Computed values

Ni (space group Fm-3m), B step (close-packed, with a triangular microfacet) on the (111) surface, unreconstructed, one layer high, from the vicinal (221) surface with terraces 7.1 Å wide
functional: DFT (PBEsol)
reduction in step energy per period due to relaxation: 52 meV
total coordination deficit per step period relative to the terraces (r_cut = 2.94 Å): 2
period along the step edge: 2.45 Å
height difference between adjacent terraces: 2.00 Å